DFT results

MgZn7Se8 [F-43m], As on Se's site, an ordered alloy, on the 16e site with 4 Zn neighbours at a mean 2.47 Å by DD-RSH-CAM -> r_min(As–Se), charge state q = +3 2.43 Å, magnitude of the As displacement from its lattice site for defect charge +3 1.45 Å, r_min(As–Zn), charge state q = +1 2.41 Å, magnitude of the As displacement from its lattice site for defect charge +1 0.74 Å, r_min(As–Zn), charge state q = 0 2.43 Å, magnitude of the As displacement from its lattice site for defect charge 0 0.09 Å
antimonselite (diantimony triselenide), As_Se defect, on the 4c site with 5 Sb neighbours at a mean 3.00 Å by r²SCAN+rVV10 -> r_min(As–Se), charge state q = +5 2.40 Å, magnitude of the As displacement from its lattice site for defect charge +5 2.12 Å